Simulation summary

We ran r2SCAN on a neutral O vacancy in Li2NiSn3O8 in P4332 and found that its change of the net moment by a vacancy is 0.00 μB.

When a neutral missing oxygen atom (v_O) in Sr2Ir2O7 in Fd-3m is calculated with r2SCAN, the change of the net moment by a vacancy is -2.02 μB.

We ran r²SCAN+U on a neutral missing oxygen atom (v_O) in SrNi2(AsO4)2 in R-3 and found that its change of the net moment by a vacancy is 0.00 μB.

When a neutral O vacancy in SrCaCrNbO6 in Pc is calculated with r²SCAN+U, the change of the net moment by a vacancy is 0.00 μB.

When a neutral missing cobalt atom (v_Co) in CoPt3 in Pm-3m is calculated with r2SCAN, the change of the net moment by a vacancy is -3.36 μB.

We ran r2SCAN on a neutral missing calcium atom (v_Ca) in NaCaPd2Si in C2 and found that its change of the net moment by a vacancy is 0.00 μB.

We ran r²SCAN+rVV10 on a neutral K vacancy in K2PbTe2 in Cmc21 and found that its change of the net moment by a vacancy is 0.00 μB.

We ran r²SCAN+rVV10 on a neutral missing indium atom (v_In) in AgIn2AsS2 in I-4m2 and found that its change of the net moment by a vacancy is 0.00 μB.

We ran r²SCAN+rVV10 on a neutral missing bismuth atom (v_Bi) in NaLiBi in Pmmn and found that its change of the net moment by a vacancy is 0.00 μB.

We ran r2SCAN on a neutral missing nitrogen atom (v_N) in Y3ZrN4 in Cmmm and found that its change of the net moment by a vacancy is 0.00 μB.

When a neutral missing magnesium atom (v_Mg) in Mg2In2Te5 in P-3m1 is calculated with r2SCAN, the change of the net moment by a vacancy is 0.00 μB.

We ran r2SCAN on a neutral Ga vacancy in Au4Ga3Sb3 in P3m1 and found that its change of the net moment by a vacancy is 0.00 μB.

We ran r2SCAN on a neutral missing oxygen atom (v_O) in double perovskite Sr2CaIrO6 and found that its change of the net moment by a vacancy is 1.06 μB.

When a neutral In vacancy in In4AsSe3 in I4/mmm is calculated with r²SCAN+rVV10, the change of the net moment by a vacancy is 0.00 μB.

When a neutral missing sulfur atom (v_S) in beta-SnS in Cmcm is calculated with r²SCAN+rVV10, the change of the net moment by a vacancy is 0.00 μB.

When a neutral missing oxygen atom (v_O) in Ba2NbO4 in I4/mmm is calculated with r2SCAN, the change of the net moment by a vacancy is 0.35 μB.

We ran r2SCAN on a neutral missing bismuth atom (v_Bi) in TlBiTe2 in R-3m and found that its change of the net moment by a vacancy is 0.94 μB.

We ran r2SCAN on a neutral missing titanium atom (v_Ti) in Zn2TiO4 in P4322 and found that its change of the net moment by a vacancy is 2 μB.

When a neutral missing copper atom (v_Cu) in CuInSiS4 in I-4 is calculated with r2SCAN, the change of the net moment by a vacancy is 0.00 μB.

We ran r2SCAN on a neutral missing oxygen atom (Va_O) in InV2O5 in Cmcm and found that its change of the net moment by a vacancy is 0.00 μB.

We ran r²SCAN+rVV10 on a neutral missing gallium atom (v_Ga) in Pd2AuGa in P4/mmm and found that its change of the net moment by a vacancy is 0.00 μB.

When a neutral missing oxygen atom (v_O) in NaNdTiO4 in P4/nmm is calculated with r2SCAN (remark: 4f moments left out), the change of the net moment by a vacancy is 0.00 μB.

When a neutral missing oxygen atom (v_O) in Ca3ZrTi2(BO3)6 in P-3 is calculated with r2SCAN (remark: unsure), the change of the net moment by a vacancy is 0.00 μB.

We ran r2SCAN on a neutral Y vacancy in YFe2Ga in Pmma and found that its change of the net moment by a vacancy is 0.77 μB.

When a neutral missing oxygen atom (v_O) in TmMnO3 in P63cm is calculated with r2SCAN (remark: 4f moments left out), the change of the net moment by a vacancy is 0.00 μB.

We ran r2SCAN on a neutral missing oxygen atom (v_O) in Ca2HfO4 in Pbca and found that its change of the net moment by a vacancy is 0.00 μB.

When a neutral missing aluminum atom (v_Al) in thiogallate-type CdAl2Se4 is calculated with r2SCAN, the change of the net moment by a vacancy is 1 μB.

When a neutral missing tellurium atom (v_Te) in Ag2CdGeTe4 in I-4 is calculated with r2SCAN, the change of the net moment by a vacancy is 0.00 μB.

We ran r2SCAN on a neutral missing iron atom (v_Fe) in HoFe2Ge2 in I4/mmm (remark: 4f moments left out) and found that its change of the net moment by a vacancy is -2.36 μB.

When a neutral missing nitrogen atom (v_N) in ZrTi4N in C2/c is calculated with r2SCAN, the change of the net moment by a vacancy is 0.00 μB.

We ran r²SCAN+rVV10 on a neutral missing nitrogen atom (v_N) in MgSnN2 in R-3m (remark: unsure) and found that its change of the net moment by a vacancy is 0.00 μB.

When a neutral missing zinc atom (v_Zn) in ZnMo2O4 in Fd-3m is calculated with r²SCAN+U, the change of the net moment by a vacancy is 2 μB.